{"formula": "Ba3ScO", "sg": "Pm-3m", "xc": "N12", "V/N [Å3/atom]": 34}
{"formula": "BaAu2SnS4", "sg": "C2221", "xc": "HSE06 hybrid DFT", "length of lattice vector a [Å]": 6.656, "lattice parameter b [Å]": 11.28, "lattice constant c [Å]": 11.28}
{"formula": "InGa6P7", "sg": "P1", "case": "Si_{P} defect (site 4 of 4), 1 of 21 replaced", "xc": "r2SCAN meta-GGA", "remark": "doubtful", "substitution energy E_sub [eV]": 2.0}
{"formula": "GaSnTe", "sg": "R-3m", "xc": "PET-OMat-S (machine-learned potential)", "remark": "doubtful: it includes the strain energy of another functional's geometry", "E_f [eV atom⁻¹]": -0.2}
{"formula": "BaAgSeF", "sg": "P4/nmm", "xc": "HSE06 hybrid DFT", "computed largest spacing between adjacent energy levels near the Fermi level [eV]": 2.245, "computed HOMO-LUMO energy gap ΔEHL [eV]": 2.245}
{"formula": "GaAl3N3P", "sg": "Cm", "case": "O_{i} (q = 0) defect, 32-atom cell, chemical potentials of the pure elements", "xc": "HSE06 hybrid DFT", "remark": "doubtful: it includes the strain energy of another functional's geometry", "formation energy E_f [eV]": -1.1}
{"formula": "Pd3AuSn2Sb6", "sg": "R-3", "xc": "HSE06 hybrid DFT", "computed bandgap energy [eV]": 0.0}
{"formula": "NbRhAs2 (001)", "sg": "Pnma", "case": "12.7 Å thick", "xc": "HSE06 hybrid DFT", "computed bandgap energy [eV]": 0.0}
{"formula": "InGa3Al3Sb7", "sg": "Imm2", "case": "Al_{Ga} (q = 0) defect (site 3 of 3), cell size N_atoms = 28", "xc": "SOGGA11-X", "computed largest spacing between adjacent energy levels near the Fermi level [eV]": 2.560, "computed HOMO-LUMO energy gap ΔEHL [eV]": 2.560}
{"formula": "PtNi5Al6", "sg": "Cmmm", "case": "C_{i} (q = 0) defect, cell size N_atoms = 36", "xc": "r2SCAN meta-GGA", "maximum displacement of a host atom from its unrelaxed position [Å]": 0.333}
{"formula": "Sc3Pd7 (100)", "sg": "C2/m", "case": "14.1 Å thick", "xc": "r2SCAN+SOC", "electronic density of states near the Fermi level (within about 0.2 eV) [states/eV per atom]": 0.374}
{"formula": "CoSnF6", "sg": "R-3", "xc": "r2SCAN meta-GGA", "E_f [eV atom⁻¹]": -2.6}